Computed values

At the r2SCAN meta-GGA level, Mn3Si2Se6 (P-31c) shows a density of 4.67 g/cm3, an E$_{compound}$ − E$_{competing}$ phases of 9 meV atom⁻¹ and a cohesive energy E$_{c}$ of 3.83 eV/atom.

At the r2SCAN meta-GGA level, BaMg$_{3}$GeN$_{4}$ (Cm) shows a density of 4.58 g/cm3, an E$_{compound}$ − E$_{competing}$ phases of 17 meV atom⁻¹ and a cohesive energy E$_{c}$ of 4.16 eV/atom.